amorphous In-Ga-Zn oxide (In:Ga:Zn = 1:3:6), O atom (bonded to 4 Zn; 3.24 Å from the defect) at an O vacancy holding two H (charge +2; as one H on metal and a hydroxyl; the missing O was bonded to 1 Ga and 3 Zn; nearest metals Ga at 1.8 Å, Zn at 2.1 Å, Zn at 2.3 Å, Zn at 2.8 Å and Zn at 3.3 Å)
functional: r²SCAN
remark: such values missed their lab check; a learned potential made the glass; the structure isn't a minimum in HSE06
quadrupole coupling C_Q of ¹⁷O: -2.35 MHz
field-gradient asymmetry η: 0.39